## NiAg2F6 (space group P21/c)
DFT (r2SCAN) results
max. atomic moment: 1.39 μB
μ0M: 0.00 T
energy of the lowest non-ferromagnetic order relative to the ferromagnetic state: -64 meV per magnetic atom